DFT results

[LAK on r2SCAN geometries] arsenic-doped diamond (Fd-3m, 0.781% of C sites substituted, 1.4×10²¹ cm⁻³), periodic array of neutral dopants, at the undoped r2SCAN lattice, no spin-orbit coupling (remark: not checked against measurements): height of the Fermi level above the conduction band bottom in the undoped crystal with the same free-electron density and a uniform neutralising background = 0.264 eV
[HSE06 on r2SCAN+rVV10 geometries] monoclinic P21/c HfO2 with 1.56% anion-site C doping and 1.56% of O sites vacant for charge compensation, stress-free, Hf32CO62 cell (remark: not checked against measurements): ΔE relative to the polar Pca2_1 phase = -81.9 meV per formula unit
[PBEsol on HSE06 geometries] α-aluminum(III) oxide (R-3c), oxygen-site fluorine neighboring oxygen-site nitrogen (F_{O}–N_{O}), charge -1, spin 1/2, about C1 symmetry, nucleus: O with 4 Al at 1.83 to 1.95 Å, 1.88 Å from the atom with the most spin (remark: this charge is never the stable one): ¹⁷O hyperfine coupling (Axx + Ayy + Azz)/3 = -94.9 MHz, anisotropic ¹⁷O hyperfine coupling constant b (A∥ = a + 2b) = -4.22 MHz, CQ(¹⁷O) = 2.26 MHz, Voronoi spin population of the atom = 0.046 electrons
[r2SCAN+rVV10 on rescaled rev-vdW-DF2 geometries] interstitial H impurity in the subsurface of Ir(211) (stepped), 1.4 H atoms/nm², most stable site 2.15 to 4.3 Å deep: hydrogen absorption energy E_abs referenced to gas-phase 1/2 H2 (negative values are exothermic) = 1.02 eV
[DFT (r2SCAN)] amorphous In-Zn oxide (In:Zn = 2:1), O atom (bonded to 3 In and 1 Zn; 3.05 Å from the defect) at an O vacancy holding one H (charge -1; as H on metal; the missing O was bonded to 4 In; nearest metals In at 2.0 Å, In at 2.2 Å, In at 2.3 Å, In at 2.6 Å and Zn at 3.5 Å) (remark: such values missed their lab check; a learned potential made the glass; it may ionize in a larger cell; metals trap two of the electrons, and in HSE06 such forms are almost never as stable as charge +1; the sign means little, as η is near 1): oxygen-17 quadrupolar coupling C_Q = 1.70 MHz, ηQ = 0.93
[r2SCAN on HSE06 geometries] baddeleyite-type hafnium(IV) oxide, hafnium-site scandium (Sc_{Hf}), charge +1, spin 1, about C1 symmetry, nucleus: O with 2 Hf at 2.04 to 2.07 Å and 1 Sc at 2.16 Å, 2.56 Å from the atom with the most spin (remark: a lower, rearranged state exists; in a test radical the isotropic part was over 25% off the all-electron value): ¹⁷O hyperfine coupling (Axx + Ayy + Azz)/3 = -11.1 MHz, anisotropic ¹⁷O hyperfine coupling constant b (A∥ = a + 2b) = -10.5 MHz
[DFT (r2SCAN)] amorphous In-Zn-O with In:Zn = 1:3, O atom (neighbours Zn at 1.96 Å (which has 4 O), Zn at 2.02 Å (3 O), Zn at 2.09 Å (4 O), In at 2.23 Å (6 O); 2.58 Å from the defect) at interstitial H (charge -1; as H on metal; nearest metals Zn at 1.6 Å, Zn at 1.7 Å, Zn at 2.7 Å, In at 2.9 Å and Zn at 3.2 Å) (remark: such values missed their lab check; a learned potential made the glass; usually not the lowest form at this charge; includes a lasting rearrangement of the glass): oxygen-17 quadrupolar coupling C_Q = 2.58 MHz, ηQ = 0.54
[DFT (PBEsol)] interfacial Ga in the coincidence cell of Cu(111) on Ta-terminated trigonal Ta2N(0001), one solute atom per 0.72 nm², matched at 13:9 surface cells, rotated by 13.9°, Ta2N strained by -1.2% and -1.2% (remark: the same calculation in r2SCAN missed its lab check; an idealized interface, with no sites tried inside the Ta2N; the conductor would break within itself first): Rice-Wang change in cleavage work per impurity atom (negative when embrittling), impurity left on the Cu side of the cleaved interface = -0.32 eV
[HSE06 on r2SCAN geometries] substitutionally Zr-doped Zn2SnO4 (P4122) (12.5% of Zn sites, 3.1×10²¹ cm⁻³), periodic array of neutral dopants, site beside 4 O, at the undoped r2SCAN lattice, site symmetry 1, no spin-orbit coupling (remark: not checked against measurements; the host is distorted throughout the cell; another form is close in energy, and other methods may prefer it): calculated mean energy of the second-lowest impurity band in the gap above the valence band edge = 2.09 eV, calculated lower edge of the second-lowest in-gap impurity band relative to the valence band maximum = 1.61 eV, calculated E_top(second-lowest impurity band, in gap) − E_VBM = 2.25 eV, occupation fraction of the 2nd-lowest gap-state impurity band = 100 %, Zr-projected weight of the second-lowest impurity band within the bandgap = 6 %, projection onto Zr's neighbours of the second-lowest in-gap impurity band = 8 %
[RPBE//r2SCAN+rVV10] GaAs(110) surface terminated by one OH per top-layer Ga and one H per top-layer As, reaction O-H* + Ti(NMe2)4 → O-Ti(NMe2)3* + HNMe2 (first ligand exchange), 1.35 nm² cell (remark: r2SCAN+rVV10 missed its lab check on barriers): activation energy from the adsorbed state = 0.65 eV, ETS − E(separated reactants) = 1.20 eV, reverse activation barrier measured from the adsorbed final state = 0.58 eV
[DD-r2SCAN] cubic C (carbon) (Fd-3m), rhodium on a lattice site (Rh_{C}), net spin 1 μB at charge 0 and 0 μB at charge -1 (remark: the spin is unsure; such values missed their lab check): relaxation energy in charge state 0, from the equilibrium geometry of charge state -1 = 0.35 eV, Huang–Rhys factor in charge state 0, starting from the geometry of charge state -1 = 13, effective mode energy in charge state 0, one-dimensional 0/-1 configuration coordinate = 28 meV, relaxation energy in charge state -1, from the equilibrium geometry of charge state 0 = 0.26 eV, Huang–Rhys factor in charge state -1, starting from the geometry of charge state 0 = 7.6, effective mode energy in charge state -1, one-dimensional 0/-1 configuration coordinate = 34 meV
[DD-RSH-CAM] cubic Ga3AlP4 (P-43m), aluminum-site lead (Pb_{Al}), an ordered alloy: closest lead–phosphorus distance, charge state +1 = 2.54 Å, displacement of Pb from the lattice site in charge state +1 = 0.00 Å, closest lead–phosphorus distance, charge state -1 = 2.69 Å, displacement of Pb from the lattice site in charge state -1 = 0.33 Å